| Crystal | Symmetry | Case | Functional | Computed band-gap energy [eV] | experiment |
|---|---|---|---|---|---|
| thallium oxide (Tl2O) | R-3m, No. 166 | sheet, 4 ML | rev-vdW-DF2 | 0.81 | - |
| magnesium zinc sulfide (Mg3ZnS4) | P4/mmm, No. 123 | - | HSE06@PBE | 2.10 | - |
| alpha-cristobalite SiO2 | P41212 | - | hybrid DFT (HSE06) | 7.31 | SiO2 (phase not stated): band gap = 9.0 eV (300 K) |
| NbTaAsP | Imm2, No. 44 | (0 1 0) facet, film thickness 10.2 Å | DFT (PBEsol) | 0.00 | - |
| cuprite Cu2O | - | - | DFT (PBE) | 0.47 | band gap = 2.17 eV (cubic, 298 K) |
| rock salt ThN | Fm-3m, No. 225 | - | hybrid DFT (HSE06) | 0.00 | - |
| NbSi2C3 | P3m1, No. 156 | (11-20) facet, film thickness 4.7 Å | DFT (PBEsol) | 0.00 | - |
| KNaH2SeS | Pm | - | DFT (PBEsol) | 2.52 | - |
| wurtzite ZnS | P63mc | - | HSE06@PBE | 3.21 | band gap = 3.91 eV (2H, 2 K, gap at Gamma) |
| Al2InP2As | P3m1, No. 156 | (11-20) facet, film thickness 6.0 Å | RPBE | 0.53 | - |
| calcium titanium oxide (CaTiO3) | Imma, No. 74 | - | hybrid DFT (HSE06) | 3.60 | CaTiO3 (Pnma): band gap = 3.6 eV (approximate) |
| intermetallic ScAu2In | - | (110) film, around 7 Å in thickness | DFT (PBEsol) | 0.00 | - |